With r2SCAN ΔSCF, we obtain for a Zn atom (with a share of the trapped electrons; neighbours O at 1.93, 1.99 and 2.12 Å; nearest metal In at 2.69 Å; 2.92 Å from the defect) at interstitial H (charge -1; as a hydroxyl; nearest metals Ga at 2.5 Å, In at 2.6 Å, Zn at 2.8 Å, Zn at 2.9 Å and In at 3.1 Å) in InGaZnO4 (amorphous) (remark: not checked against measurements; a learned potential made the glass; it may ionize in a larger cell; metals trap two of the electrons, and in HSE06 such forms are almost never as stable as charge +1; without the cell's charged background, about 0.2 eV higher per unit of positive charge) a ΔBE(Zn 2p) relative to the Zn mean in the defect-free film of -0.36 eV.
With HSE06 ΔSCF on r2SCAN geometries, we obtain for a Zn atom (neighbours O at 1.93, 1.95 and 2.00 Å; H at 1.69 Å; nearest metal Zn at 2.85 Å; 1.69 Å from the defect) at an O vacancy holding one H (charge +1; as H on metal; the missing O was bonded to 2 In and 2 Zn; nearest metals Zn at 1.8 Å, In at 2.2 Å, In at 2.4 Å, Zn at 2.6 Å and Zn at 3.0 Å) in amorphous indium zinc oxide with an atomic In:Zn ratio of 1:3 (remark: not checked against measurements; a learned potential made the glass; without the cell's charged background, about 0.2 eV higher per unit of positive charge) a ΔBE(Zn 2p) relative to the Zn mean in the defect-free film of 0.27 eV.
With HSE06 ΔSCF on r2SCAN geometries, we obtain for the metal atom (of those within 4 Å) whose 1s level changes most at an O vacancy (charge +2) in amorphous oxide with a metal composition of In:Ga:Zn = 2:1:2 (remark: not checked against measurements; a learned potential made the glass; without the cell's charged background, about 0.2 eV higher per unit of positive charge; some sites include a lasting rearrangement of the glass) a minimum Zn 2p core-level binding-energy shift over 5 Zn sites (relative to the Zn mean in the defect-free film) of -0.96 eV and a XPS binding-energy shift of Zn 2p from the zinc average in the defect-free film (highest value among 5 sites where the probed atom is Zn) of 0.52 eV.
With LAK ΔSCF on r2SCAN geometries, we obtain for a Zn atom (with a share of the trapped electrons; neighbours O at 2.00, 2.00 and 2.02 Å; nearest metal In at 2.85 Å; 1.43 Å from the defect) at an O vacancy (charge 0; the missing O was bonded to 2 In, 1 Ga and 1 Zn; nearest metals Zn at 1.4 Å, In at 2.3 Å, In at 2.4 Å, Ga at 2.4 Å and Zn at 3.5 Å) in amorphous oxide with a metal composition of In:Ga:Zn = 2:1:1 (remark: not checked against measurements; a learned potential made the glass; it may ionize in a larger cell) a ΔBE(Zn 2p) relative to the Zn mean in the defect-free film of -0.23 eV.
Calculations on a Zn atom (neighbours O at 1.97, 2.08 and 2.09 Å; H at 1.56 Å; nearest metal Ga at 2.97 Å; 1.56 Å from the defect) at interstitial H (charge -1; as H on metal; nearest metals Zn at 1.6 Å, Ga at 2.4 Å, Zn at 2.8 Å, Zn at 2.9 Å and Zn at 3.0 Å) in amorphous oxide with a metal composition of In:Ga:Zn = 1:3:6 with HSE06 ΔSCF on r2SCAN geometries (remark: not checked against measurements; a learned potential made the glass; usually not the lowest form at this charge; without the cell's charged background, about 0.2 eV higher per unit of positive charge) yield a ΔBE(Zn 2p) relative to the Zn mean in the defect-free film of -0.03 eV.
With HSE06 ΔSCF on r2SCAN geometries, we obtain for a Zn atom (neighbours O at 1.91, 2.05, 2.05 and 2.07 Å; nearest metal Ga at 2.68 Å; 2.16 Å from the defect) at an O vacancy (charge +2; the missing O was bonded to 4 Zn; nearest metals Zn at 2.0 Å, Zn at 2.1 Å, Zn at 2.2 Å, Zn at 2.8 Å and Zn at 3.3 Å) in amorphous In-Ga-Zn oxide (In:Ga:Zn = 1:1:4) (remark: not checked against measurements; a learned potential made the glass; without the cell's charged background, about 0.2 eV higher per unit of positive charge) a ΔBE(Zn 2p) relative to the Zn mean in the defect-free film of 0.47 eV.
Calculations on Cu on Zn's site next to a vacancy of O in wurtzite ZnO (space group P63mc) (charge -1, atom: Zn with 3 O at 2.01 to 2.02 Å and 1 Cu at 2.52 Å, 1.7 Å from the defect) with PBEsol ΔSCF on r2SCAN geometries (remark: such values missed their lab check, which had only other elements) yield a Zn 2p XPS chemical shift relative to the defect-free host of -0.15 eV.
Calculations on the Zn–O complex (Zn_Ga–O_N) in GaN (charge 0, atom: Zn with 3 N at 1.98 Å and 1 O at 2.19 Å, part of the defect) with PBEsol ΔSCF on r2SCAN geometries (remark: such values missed their lab check, which had only other elements) yield a Zn 2p XPS chemical shift vs. Zn on the Ga site (q = -1) of 0.85 eV.
With LAK ΔSCF on r2SCAN geometries, we obtain for a Zn atom (neighbours O at 1.94, 1.97 and 2.00 Å; H at 1.63 Å; nearest metal Zn at 2.83 Å; 1.63 Å from the defect) at interstitial H (charge -1; as H on metal; nearest metals Zn at 1.6 Å, In at 2.1 Å, Zn at 2.6 Å, Zn at 2.7 Å and Zn at 3.1 Å) in amorphous In-Ga-Zn oxide (In:Ga:Zn = 3:1:2) (remark: not checked against measurements; a learned potential made the glass; usually not the lowest form at this charge; without the cell's charged background, about 0.2 eV higher per unit of positive charge) a ΔBE(Zn 2p) relative to the Zn mean in the defect-free film of -0.14 eV.
With LAK ΔSCF on r2SCAN geometries, we obtain for a Zn atom (with a share of the trapped electrons; neighbours O at 2.01, 2.05 and 2.21 Å; nearest metal Zn at 2.68 Å; 2.54 Å from the defect) at interstitial H (charge -1; as a hydroxyl; nearest metals In at 2.3 Å, Zn at 2.4 Å, Zn at 2.5 Å, Zn at 2.5 Å and Zn at 2.6 Å) in amorphous indium zinc oxide with an atomic In:Zn ratio of 1:5 (remark: not checked against measurements; a learned potential made the glass; metals trap two of the electrons, and in HSE06 such forms are almost never as stable as charge +1; without the cell's charged background, about 0.2 eV higher per unit of positive charge) a ΔBE(Zn 2p) relative to the Zn mean in the defect-free film of 0.52 eV.